Calculated properties

When the point defect P(Si) in tetragonal O4 Si1 Zr1 in #141 (charge -2, spin 1/2, about C1 symmetry, nucleus: P with 3 O at 1.65 to 1.83 Å and 1 Si at 2.45 Å, part of the defect and with the most spin) is calculated with PBEsol on HSE06 geometries (remark: this charge is never the stable one; the isotropic part lacks core polarization; in a test radical the isotropic part was over 25% off the all-electron value), the A_iso(³¹P) is 1520 MHz and the ³¹P anisotropic hyperfine coupling constant b (A∥ = a + 2b) is 156 MHz.
We ran a mean-field microkinetic model on optB88-vdW//rev-vdW-DF2 (worse than guessing on published processes) on Ir(CH2CHCH2)(CO)3 + O2 + NH3 thermal ALD of Ir on an Ir(111) substrate, reactants dosed in the order listed (doses: 10 Pa for 2 s then 100 Pa for 10 s then 100 Pa for 10 s, with 5 s purges) (remark: this model missed its lab check; the model has no sink for the precursor's carbon, so any that stays limits growth; unlimited, CVD-like growth from an endless supply of gas, with solid C favoured) and found that its net Ir GPC at 300 °C is 24 atoms/nm².
When OH adsorbed on Al-terminated Ni2Al3(10-11) is calculated with rev-vdW-DF2 (remark: this method missed its lab check), the energy of formation from H2O(g) and H2(g) is -1.84 eV.
When the reaction In-O + NH3 → In-NH2 + H-O of one molecule with one In-O bond in non-crystalline InGaZnO4 (at one 2.09 Å bond picked for a low transition state, with the attacked In bonded to 5 O, and the leaving O to 1 Zn and 2 In at angles of 93° and 132° to the bond) is calculated with PBE0-D3(BJ) on r2SCAN+rVV10 geometries (remark: barely checked against measurements; a learned potential made the glass; other bonds change too; probably about 0.2 eV too low, to judge by coupled cluster on molecules; the search is unsure in glasses with a metal; includes a lasting rearrangement of the glass; a higher saddle may lie on the way), the energy of the transition state with respect to the separated reactants (free molecule and glass) is 0.69 eV.